First-principles data

| Compound | Symmetry | System | Method | Remark | Result |
|---|---|---|---|---|---|
| ordered GaSe0.5S0.5 | P-3m1 | - | PBE+D3(BJ) | - | shear modulus (Hill average) 20.15 GPa; Young's modulus (Hill average) 50.13 GPa; elastic constant C11 100.7 GPa; elastic constant C12 25.77 GPa; elastic constant C13 9.94 GPa |
| WTiSi2 | Pm | - | PET-MAD-S 1.6 (machine-learned potential) | doubtful: it relaxed to a cell whose proportions differ from the given one's by over 8% | lowest optical phonon at the zone centre (negative if imaginary) 86.45 cm⁻¹ |
| Mn2OsC2 | P4/mbm | - | DFT (PBE) | - | largest spin moment on one atom 2.850 μB |
| ThPd2Si2 | I4/mmm | - | LAK | - | calculated band gap 0.00 eV |
| ordered Ga0.5Al0.5As | P3m1 | - | GW (G₀W₀@PBEsol) | - | calculated band gap 1.26 eV |
| WSeS | - | sheet | HSE06@PBE | doubtful | electron affinity 3.23 eV |
| MoPI | P-6m2 | at a pressure of 1.5 GPa | DFT (PBE) | - | density of states within about 0.2 eV of the Fermi level 0.717 states/eV per atom |
| CdZn2SSe2 | P3m1 | - | PET-OMat-S (machine-learned potential) | - | formation energy -0.69 eV per atom |
| RuCoNiSi6 | I4mm | - | DFT (PBE) | - | lattice constant a 3.826 Å; lattice constant c 16.89 Å; density 5.201 g/cm³; mean distance to the nearest neighbour 2.344 Å |
| ordered Sn0.5Ge0.5O | - | sheet | HSE06 hybrid DFT | - | electron affinity 2.20 eV |
| KYHf2O6 | Amm2 | at a pressure of 15 GPa | rSCAN | - | calculated band gap 4.49 eV |
| ScPb2TaO6 | Pmm2 | uniaxially strained by -2% along [001] | MACE-MPA-0 (machine-learned potential) | - | energy relative to the unstrained cell 1.559 meV/atom; uniaxial stress, positive in tension -1.929 GPa |
| Mg2CdHgTe4 | Cm | - | RPBE | - | mean electron effective mass 0.11 electron masses |
| Hf4Ti4Si5 | Cmmm | under biaxial strain of +3% in the (001) plane | DFT (PBE) | - | density of states within about 0.4 eV of the Fermi level 0.986 states/eV per atom; energy relative to the unstrained cell 16.03 meV/atom; mean in-plane stress, positive in tension 4.292 GPa |
| KFeTe2 | C2/c | - | PBE+U | - | net magnetic moment 0.00 μB per atom |
| Mo4InSe8 | F-43m | - | PET-OMat-S (machine-learned potential) | - | bulk modulus 69 GPa |